MS2 predicts that BaSrSi [#216] has a calculated lowest direct bandgap of 0.328 eV.
rev-vdW-DF2 gives Al7P6As [R3m] a calculated lowest direct bandgap of 2.324 eV.
HSE06 gives MgZrPbO5 [P-1] a calculated lowest direct bandgap of 3.136 eV.
M08-HX gives BiAlSb₂S₆ [#160] a calculated lowest direct bandgap of 3.237 eV.
HSE06 predicts that Pb₂CaMoO₆ [#12] (on the lattice of Ba2CaMoO6) has a calculated lowest direct bandgap of 2.771 eV.
PBEsol gives LuWN₃ [#11] a calculated lowest direct bandgap of 1.160 eV.
mTASK gives ScBiS₃ [#161] a calculated lowest direct bandgap of 2.694 eV.
sX-LDA gives BaMg₂Bi₂ [#139] a calculated lowest direct bandgap of 0.513 eV.
PBE0 gives YScInN₃ [#44] a calculated lowest direct bandgap of 3.442 eV.
B3PW91 gives Li₂PdO₂ [#71] a calculated lowest direct bandgap of 3.973 eV.
r2SCAN+D4 predicts that MgCu₂In₂S₅ [#8] (+4.5% biaxial strain in the (010) plane) (remark: doubtful: the gap is so narrow that the bands may be crossed or inverted) has a calculated lowest direct bandgap of 0.107 eV.
HISS gives Li₂GaBS₄ [#82] a calculated lowest direct bandgap of 4.419 eV.
HSE06 predicts that Ga2AlBP4 [P3m1] (+1.5% biaxial strain in the (10-10) plane) has a calculated lowest direct bandgap of 1.322 eV, an E_strained − E_unstrained of 5.673 meV per atom and an average in-plane normal stress (+ tensile, − compressive) of 3.262 GPa.
SCAN0 predicts that RbLiZnS₂ [#119] has a calculated lowest direct bandgap of 4.735 eV.
HSE06 gives LaBiO2Se [P21/m] (-1.5% uniaxial strain along [001]) a calculated lowest direct bandgap of 3.445 eV.
HSE06 gives K₂Li₂Cd₂Se₃S [#5] (on the lattice of Rb2Li2Cd2Se3S) a calculated lowest direct bandgap of 2.442 eV.
GW (G₀W₀@r2SCAN) predicts that InAlB₂P₄ [#25] has a calculated lowest direct bandgap of 1.284 eV.
SOGGA11-X gives ZrOSe [P4/nmm] a calculated lowest direct bandgap of 3.058 eV.
QSGW gives Mg2Si2P3Bi [C2] a calculated lowest direct bandgap of 1.579 eV.
AM05 predicts that Cu₂Ga₂Te₃S [#5] has a calculated lowest direct bandgap of 0.467 eV.
As measured, unstrained BeTe (F-43m) has a smallest direct gap of 4.1 eV (298 K). PBEsol gives B3 BeTe (+1.2% biaxial strain in the (110) plane) a calculated lowest direct bandgap of 3.427 eV.
DD-r2SCANH gives CuGaCl₄ [#82] (+2% biaxial strain in the (001) plane) a calculated lowest direct bandgap of 5.673 eV.
evGW@r2SCAN gives HgSb₂Se₂Cl₂ [#12] (+1.6% biaxial strain in the (001) plane) a calculated lowest direct bandgap of 1.998 eV.
DD-r2SCANH predicts that CsLiS [P4/nmm] has a calculated lowest direct bandgap of 4.434 eV.
HSE06 predicts that CaZrGeO₅ [#15] has a calculated lowest direct bandgap of 5.687 eV.
GW (G₀W₀@HSE06) gives HfAuIn [#216] a calculated lowest direct bandgap of 1.285 eV.
rev-vdW-DF2 gives Ag2CuPSe4 [I-4] a calculated lowest direct bandgap of 0.229 eV.
PBEsol gives Rb₂HfBr₄I₂ [#12] (+2.4% uniaxial strain along [010]) a calculated lowest direct bandgap of 2.700 eV.
rVV10 gives H2InCl5 [P1] a calculated lowest direct bandgap of 2.911 eV.
r²SCAN gives MgHgSe2 [I-42d] a calculated lowest direct bandgap of 1.214 eV.
HSE06 predicts that half-Heusler TiCoSb (-3% uniaxial strain along [110]) has a calculated lowest direct bandgap of 2.300 eV.
DD-r2SCANH predicts that MgZnGeS₄ [#82] (+1.2% uniaxial strain along [110]) has a calculated lowest direct bandgap of 4.135 eV.